Simulation summary

* BaSe3 (barium triselenide) (Cmcm), (001) facet, slab thickness = 5.8 Å: vdW-DF3-opt1 electron affinity 4.1 eV
* CaI2 (calcium iodide), Br incorporated on the I sublattice (Br(I)) in a sheet, 1 out of 24: HSE06 electron affinity 2.4 eV
* Ti2GeO6 (C2/c), (110) surface, 7.7 Å film: HSE06 electron affinity 3.8 eV
* HfBa2Se4 (I4/mmm), (100) facet, slab thickness = 5.1 Å: r²SCAN electron affinity 2.9 eV
* Al3GaPSb3 (R3m), (11-20) facet, slab thickness = 8.5 Å: LDA electron affinity 4.2 eV
* Sn3O4 (tritin tetroxide) (Pbam), (100) facet, slab thickness = 14.6 Å: PBEsol electron affinity 4.3 eV
* SnZn2GeAs4 (I-4), (100) facet, slab thickness = 11.5 Å: PBEsol electron affinity 4.6 eV
* GeP (germanium phosphide), As incorporated on the P sublattice (As(P)) in a sheet, 1 out of 18: r²SCAN electron affinity 4.4 eV
* alpha-silver metavanadate (C2/c), (001) facet, slab thickness = 10.6 Å: HSE06 electron affinity 4.5 eV
* W4MoS6Te4 (Cm), sheet, 1 layer: MS0 (remark: doubtful) electron affinity 3.5 eV
* Sc2Te3 (scandium(III) telluride) (P21/m), (010) facet, slab thickness = 10.1 Å: HSE12s electron affinity 4.3 eV
* Zn2Mg2S3Te (Cm), (010) facet, slab thickness = 4.0 Å: PBEsol electron affinity 3.2 eV
* InCdLiSe3 (Cm), (010) facet, slab thickness = 10.5 Å: vdW-DF-C09 electron affinity 4.2 eV
* perovskite strontium stannate (Pnma), (001) facet, slab thickness = 8.6 Å: r²SCAN electron affinity 4.4 eV
* ReNaF6 (Fm-3m), (001) facet, slab thickness = 4.2 Å: HSE06 (remark: doubtful) electron affinity 5.4 eV
* GeSi3 (Pmmn), (100) facet, hydrogen-terminated film, 7.8 Å thick: HISS electron affinity 3.1 eV
* AlB5N6 (C2), (100) facet, slab thickness = 7.9 Å: r²SCAN electron affinity 4.4 eV
* Ca2CrN3 (P-1), (100) surface, 4.7 Å film: HSE06 electron affinity 1.4 eV
* Ga4CdSb4S (R3m), (11-20) facet, slab thickness = 4.3 Å: r²SCAN electron affinity 3.7 eV
* Mo2S3Te (P2/m), sheet, 2 layers: LDA electron affinity 3.9 eV
* InLiSi2O6 clinopyroxene, (001) facet, slab thickness = 7.6 Å: r²SCAN electron affinity 4.1 eV
* HgAg2GeSSe3 (Cm), (010) facet, slab thickness = 4.1 Å: HISS electron affinity 3.6 eV
* CsI4 (P21/c), (001) surface, 10.2 Å film: r²SCAN electron affinity 3.7 eV
* AlGa2As3 (C2), (100) facet, slab thickness = 18.0 Å: HSE03 electron affinity 4.0 eV